Computed values

RbK2P in Fm-3m, #225; HISS; calculated smallest valence-to-conduction band gap at the same k-point 1.931 eV
Bi3SeS3(010) surface in P2_1/m, #11, 7.7 Å thin film; PBEsol; mean nearest-neighbour distance 2.606 Å; extent of the slab's atomic coordinates along the surface normal 6.928 Å; min. internuclear distance 2.523 Å
fergusonite YNbO4 in C2/c, Te substituting for Nb, 1 in 8; LDA; total spin moment per cell 0.999 μ_B; maximum spin magnetic moment on a single atom 0.194 μ_B
MoPt2Si3 in Pmc2_1, #26, tungsten on the molybdenum site (W_Mo), on 1 of 4 sublattice sites; vdW-DF3-opt1; density of states within about 0.4 eV of the Fermi energy 0.211 states/eV per atom